Within DFT (PBEsol), lithium and phosphorus co-doped AlN, rocksalt phase, at 12.5% and 12.5% of the cation sites, respectively (unstressed, disorder represented by a single Al36Li6P6N48 quasirandom cell) (remark: the same calculation in r2SCAN+rVV10 missed its lab check) is found to have an energy relative to the wurtzite phase of 112.5 meV per formula unit.
Within HSE06 on r²SCAN+rVV10 geometries, zinc blende Al0.67Sc0.33N co-doped with 8.33% Mg and 8.33% Si on the cation sites (unstressed, disorder represented by a single Al24Sc16Si4Mg4N48 quasirandom cell) (remark: not checked against measurements) is found to have an energy relative to the wurtzite phase of 91.4 meV per formula unit.
rock salt Al0.75Sc0.25N with As on 8.33% of the anion sites (unstressed, disorder represented by a single Al36Sc12N44As4 quasirandom cell) was studied in r2SCAN meta-GGA (remark: the same calculation in r2SCAN+rVV10 missed its lab check), where its energy relative to the wurtzite phase equals 341.6 meV per formula unit.
Within DFT (PBEsol), layered hexagonal phase of GaN containing zinc at 12.5% and germanium at 12.5% of the cation sites, constrained to stay flat (unstressed, disorder represented by a single Ga36Zn6Ge6N48 quasirandom cell) (remark: not checked against measurements) is found to have an energy relative to the wurtzite phase of 426.5 meV per formula unit.
Within DFT-LDA, zinc blende AlN with Mg on 37.5% of the cation sites and Mo on 12.5% of the cation sites (stress-free, one quasi-random Al24Mg18Mo6N48 cell) (remark: not checked against measurements; an electronic state is unsure; a structure has almost no gap, so the k-mesh may be too coarse) is found to have an energy relative to the wurtzite phase of 10.3 meV per formula unit.
zinc blende AlN co-doped with 4.17% Sr and 4.17% Ti on the cation sites (unstressed, disorder represented by a single Al44Sr2Ti2N48 quasirandom cell) was studied in r2SCAN meta-GGA (remark: not checked against measurements), where its energy relative to the wurtzite phase equals 71.2 meV per formula unit.
Within DFT (PBEsol), layered hexagonal phase of AlN containing beryllium at 8.33% and silicon at 8.33% of the cation sites, constrained to stay flat (unstressed, disorder represented by a single Al40Be4Si4N48 quasirandom cell) (remark: not checked against measurements) is found to have an energy relative to the wurtzite phase of 206.1 meV per formula unit.
Within DFT-LDA, zinc blende AlN doped with 25% Y on the cation sites (unstressed, disorder represented by a single Al36Y12N48 quasirandom cell) (remark: not checked against measurements) is found to have an energy relative to the wurtzite phase of -50.3 meV per formula unit.
Within DFT-LDA, layered hexagonal phase of AlN containing zinc at 12.5% and germanium at 12.5% of the cation sites, constrained to stay flat (unstressed, disorder represented by a single Al36Zn6Ge6N48 quasirandom cell) (remark: not checked against measurements) is found to have an energy relative to the wurtzite phase of 266.3 meV per formula unit.
Within r2SCAN meta-GGA, layered hexagonal (held flat) ZnS with Ca on 33.3% of the cation sites (stress-free, one quasi-random Zn32Ca16S48 cell) (remark: not checked against measurements) is found to have an energy relative to the wurtzite phase of 155.2 meV per formula unit.
rock salt AlN with Ca on 16.7% of the cation sites and Sn on 16.7% of the cation sites (stress-free, one quasi-random Al32Ca8Sn8N48 cell) was studied in DFT-LDA (remark: the same calculation in r2SCAN+rVV10 missed its lab check), where its energy relative to the wurtzite phase equals 243.5 meV per formula unit.
zinc blende Al0.67Sc0.33N with Ca on 2.08% of the cation sites and Ti on 2.08% of the cation sites (stress-free, one quasi-random Al30Sc16TiCaN48 cell) was studied in HSE06 on r²SCAN+rVV10 geometries (remark: not checked against measurements), where its energy relative to the wurtzite phase equals 121.3 meV per formula unit.
Within HSE06 on r²SCAN+rVV10 geometries, layered hexagonal phase of Al0.67Sc0.33N containing calcium at 8.33% and hafnium at 8.33% of the cation sites, constrained to stay flat (unstressed, disorder represented by a single Al24Sc16Hf4Ca4N48 quasirandom cell) (remark: not checked against measurements) is found to have an energy relative to the wurtzite phase of 51.5 meV per formula unit.
zinc blende Al0.67Sc0.33N with C on 4.17% of the anion sites and O on 4.17% of the anion sites (unstressed, disorder represented by a single Al32Sc16C2N44O2 quasirandom cell) was studied in DFT (PBEsol) (remark: not checked against measurements), where its energy relative to the wurtzite phase equals 116.3 meV per formula unit.
Cr-doped layered hexagonal GaN (4.17% of cation sites, layers held flat) (unstressed, disorder represented by a single Ga46Cr2N48 quasirandom cell) was studied in r²SCAN+rVV10 (remark: not checked against measurements), where its energy relative to the wurtzite phase equals 446.1 meV per formula unit.
Ca-doped layered hexagonal ZnS (8.33% of cation sites, layers held flat) (unstressed, disorder represented by a single Zn44Ca4S48 quasirandom cell) was studied in HSE06 on r²SCAN+rVV10 geometries (remark: not checked against measurements), where its energy relative to the wurtzite phase equals 281.2 meV per formula unit.